Crystal; Space group; Functional; Density [g/cm³]; Energy above competing phases [meV/atom]; Cohesive energy [eV/atom]; States at Fermi level [per eV per atom]
cubic Ti₃Os intermetallic; Pm3̄n, #223; r2SCAN; 8.87; 120; 5.86; 1.12